Simulation summary

cotunnite hafnium dioxide, +2% strain along the [010] axis, no transverse cell relaxation by DFT (PBEsol) → optical transition energy (median) 8.651 eV, E(ε) − E(0) 4.070 meV atom⁻¹, stress along the uniaxial loading direction (positive for tension) 6.995 GPa
tantalum niobium tungsten carbide TaNb6WC4 (space group P3m1), 4 GPa by PET-OMat-S (machine-learned potential) → volume 13.8 A^3/atom
Sn3Ge4S3Se4 (space group R3m) by DFT (PBEsol) → volume 22.5 A^3/atom
molybdenum ruthenium iridium oxide MoRuIrO6 (space group P-3m1), 4 GPa by DFT (PBEsol) → volume 9.4 A^3/atom
intermetallic Pd2Cu2Sn (space group C2/m), +3% biaxial strain parallel to (001) by DFT (PBEsol) → reflectance R at λ = 589 nm 54.66 %, index of refraction at 589 nm 1.868, extinction coefficient k at 589 nm 2.873, index of refraction at 193 nm 1.514, extinction coefficient k at 193 nm 1.855
SnGe2O3 (space group P21/m) by rev-vdW-DF2 → mh* (harmonic average over directions) 0.763 mₑ
Cd3Zn3S2Te4 (space group P3m1) by PET-OMat-S (machine-learned potential) → volume 29.5 A^3/atom
strontium mercury phosphide SrHg2P2 (space group P-3m1) by r2SCAN+rVV10 → DOS near EF (about ±0.2 eV) 0.041 states/eV per atom
Pt6Cu2Zn (space group Fmmm) by DFT-LDA → volume 13.7 A^3/atom
MgHg2Zn2Te5 (space group C222) by DFT (r2SCAN) → me* 0.08 mₑ
calcium molybdenum oxide Ca3MoO6 (space group C2/m) by DFT (r2SCAN) → volume 13.1 A^3/atom
Y2Pt10In3Ga (space group Amm2) by PET-OMat-S (machine-learned potential) → enthalpy of formation -0.71 eV/atom